DFT results

Q: What does PBEsol ΔSCF on r²SCAN+rVV10 geometries give for a C atom (in C5H10O2; bonded to 2 O and C, and to C of the surface) of reacted tBuCOOH (turned into C6H13O2 (with CH3 from the slab, on Si)) on a-SiO$_{2}$ carrying 2.1 trimethylsilyloxy groups and 2.1 OH per square nanometre (surface coverage 0.69 nm⁻²) (remark: not checked against measurements; one small patch, and a learned potential made the glass; the surface is metastable, as it has a lower form; other products may be lower)?
A: The core-level C 1s binding-energy shift (relative to C bonded to 2 O and C in gaseous tBuCOOH) is -2.19 eV.